SrPdAuSi2 in I-4m2, +1.2% uniaxial strain along [110] / MACE-MPA-0 (machine-learned potential) / energy relative to the unstrained cell: 0.555 meV/atom / uniaxial stress, positive in tension: 0.755 GPa